{"compound": "Pt8Si2B", "space_group": "C2/m, No. 12", "method": "DFT-r2SCAN", "distance between the nearest platinum and boron atoms [angstrom]": 2.20, "distance between the nearest platinum and silicon atoms [angstrom]": 2.36}
{"compound": "La6As2TeSe3", "space_group": "C2/m", "method": "r2SCAN+rVV10", "distance between the nearest lanthanum and selenium atoms [angstrom]": 3.00, "distance between the nearest lanthanum and arsenic atoms [angstrom]": 3.02, "distance between the nearest lanthanum and tellurium atoms [angstrom]": 3.18}
{"compound": "DyYGeCl2", "space_group": "P3m1", "method": "r2SCAN+rVV10", "distance between the nearest dysprosium and chlorine atoms [angstrom]": 2.81, "distance between the nearest yttrium and chlorine atoms [angstrom]": 2.81, "distance between the nearest dysprosium and germanium atoms [angstrom]": 2.84}
{"compound": "barium strontium calcium telluride Ba3SrCa2Te6", "space_group": "C2/m, No. 12", "method": "r2SCAN+rVV10", "distance between the nearest calcium and tellurium atoms [angstrom]": 3.23, "distance between the nearest strontium and tellurium atoms [angstrom]": 3.31, "distance between the nearest barium and tellurium atoms [angstrom]": 3.43}
{"compound": "NbRb3Te2Se2", "space_group": "Fmm2, No. 42", "method": "r2SCAN+rVV10", "distance between the nearest niobium and selenium atoms [angstrom]": 2.38, "distance between the nearest niobium and tellurium atoms [angstrom]": 2.66, "distance between the nearest rubidium and selenium atoms [angstrom]": 3.39}
{"compound": "TlIrO3", "space_group": "R-3", "method": "r2SCAN+rVV10", "distance between the nearest iridium and oxygen atoms [angstrom]": 1.96, "distance between the nearest thallium and oxygen atoms [angstrom]": 2.49}
{"compound": "zirconium titanium nitride Zr2TiN3", "space_group": "Immm, No. 71", "method": "DFT-r2SCAN", "distance between the nearest titanium and nitrogen atoms [angstrom]": 2.20, "distance between the nearest zirconium and nitrogen atoms [angstrom]": 2.23}
{"compound": "MgCrP2O7", "space_group": "P-1", "method": "r2SCAN+U", "distance between the nearest phosphorus and oxygen atoms [angstrom]": 1.50, "distance between the nearest chromium and oxygen atoms [angstrom]": 2.01, "distance between the nearest magnesium and oxygen atoms [angstrom]": 2.03}
{"compound": "ordered Mg0.9375Zn0.0625", "space_group": "P-6m2, No. 187", "method": "DFT-r2SCAN", "distance between the nearest magnesium and zinc atoms [angstrom]": 3.06, "closest Mg–Mg contact distance [angstrom]": 3.08}
{"compound": "Ti3V3Sn2 intermetallic", "space_group": "R32, No. 155", "method": "DFT-r2SCAN", "distance between the nearest titanium and vanadium atoms [angstrom]": 2.57, "distance between the nearest titanium and tin atoms [angstrom]": 2.86}
{"compound": "europium rhenium oxide EuRe2O8", "space_group": "P-3m1, No. 164", "method": "r2SCAN+rVV10", "distance between the nearest rhenium and oxygen atoms [angstrom]": 1.71, "distance between the nearest europium and oxygen atoms [angstrom]": 2.41}
{"compound": "Cr2SeSCl2", "space_group": "Pmm2, No. 25", "method": "r2SCAN+rVV10", "distance between the nearest chromium and chlorine atoms [angstrom]": 2.36, "distance between the nearest chromium and sulfur atoms [angstrom]": 2.40, "distance between the nearest chromium and selenium atoms [angstrom]": 2.48}
{"compound": "Ta3Ru2Pt", "space_group": "Pmma", "method": "DFT-r2SCAN", "distance between the nearest tantalum and ruthenium atoms [angstrom]": 2.66, "distance between the nearest tantalum and platinum atoms [angstrom]": 2.70}
{"compound": "yttrium cobalt germanide Y2CoGe3", "space_group": "Pmm2, No. 25", "method": "DFT-r2SCAN", "distance between the nearest cobalt and germanium atoms [angstrom]": 2.28, "closest Ge–Ge contact distance [angstrom]": 2.48, "distance between the nearest yttrium and cobalt atoms [angstrom]": 2.95, "distance between the nearest yttrium and germanium atoms [angstrom]": 2.98}
{"compound": "HfPdAuGa intermetallic", "space_group": "F-43m, No. 216", "method": "DFT-r2SCAN", "distance between the nearest hafnium and gold atoms [angstrom]": 2.80, "distance between the nearest hafnium and palladium atoms [angstrom]": 2.80, "distance between the nearest palladium and gallium atoms [angstrom]": 2.80}
{"compound": "Cs3TlMg2Cl9", "space_group": "P-3m1", "method": "r2SCAN+rVV10", "distance between the nearest magnesium and chlorine atoms [angstrom]": 2.50, "distance between the nearest thallium and chlorine atoms [angstrom]": 2.76, "distance between the nearest cesium and chlorine atoms [angstrom]": 3.65}